Calculated properties

r²SCAN predicts that an In atom (neighbours O at 2.05, 2.09, 2.11, 2.13 and 2.16 Å; nearest metal Zn at 3.07 Å; 2.3 Å from the defect) at an O vacancy (charge +2; the missing O was bonded to 3 In and 1 Ga; nearest metals In at 2.2 Å, In at 2.3 Å, Ga at 2.3 Å, In at 2.7 Å and In at 3.4 Å) in a-InGaZnO₄ model prepared by cooling at 270 K/ps (remark: such values missed their lab check, which had only other elements; a learned potential made the glass; the structure isn't a minimum in HSE06) has a quadrupole coupling C_Q of ¹¹⁵In of 289 MHz and a field-gradient asymmetry η of 0.27.